Calculated properties

Task: estimate the DFT-PBEsol result for monoclinic YSc3Hf4Ag4 (#8).
Answer: vL (polycrystal) 3.910 km s⁻¹, polycrystalline shear wave velocity 1.995 km s⁻¹ and Debye characteristic temperature from elastic data 242.9 K

Q: What does PET-MAD-S 1.6 (machine-learned potential) give for cubic Pt7Al (#225)?
A: The vL (polycrystal) is 4.036 km s⁻¹, the polycrystalline shear wave velocity is 1.848 km s⁻¹ and the Debye characteristic temperature from elastic data is 250.9 K.

Q: What does MACE-MPA-0 (machine-learned potential) give for cubic MgPdCuSi (#216)?
A: The vL (polycrystal) is 4.350 km s⁻¹, the polycrystalline shear wave velocity is 1.101 km s⁻¹ and the Debye characteristic temperature from elastic data is 154.1 K.

Q: What does DFT-r2SCAN give for orthorhombic InAl5P6 (#21)?
A: The vL (polycrystal) is 7.322 km s⁻¹, the polycrystalline shear wave velocity is 4.145 km s⁻¹ and the Debye characteristic temperature from elastic data is 495.5 K.